Formula; System; Functional; Remark; Result
an O vacancy near the interface of amorphous HfO2 on amorphous Al2O3; 0.5 Å into the amorphous HfO2 from interface 2, at a site bonded to 1 Al + 3 Hf; HISS; "one site in one model; not converged with the cell's size; the same calculation in HSE06 missed its lab check"; thermodynamic transition level ε(0/-2) relative to the valence band maximum of amorphous HfO2 5.03 eV
interstitial H near the a-HfO2/a-SiO2 interface; depth of 2.5 Å in amorphous SiO2 from interface 2, 1 O neighbor(s) in charge state +1, 1 Si neighbor(s) in charge state -1; HISS; "one site in one model; includes a wider rearrangement of the stack; not converged with the cell's size; the same calculation in HSE06 missed its lab check"; thermodynamic transition level ε(+1/-1) relative to the valence band maximum of amorphous HfO2 4.30 eV
interstitial H near the a-HfO2/a-In3GaZn2O8 interface; depth of 3.0 Å in amorphous In3GaZn2O8 from interface 1, 1 O neighbor(s) in charge state +1, 1 Ga and 1 In neighbor(s) in charge state -1; HSE; "one site in one model; one charge is only metastable; this method missed its lab check"; "thermodynamic transition level ε(+1/-1) relative to the valence band maximum of amorphous HfO2 3.62 eV; E_CBM(a-HfO2) − ε(+1/-1) 1.93 eV"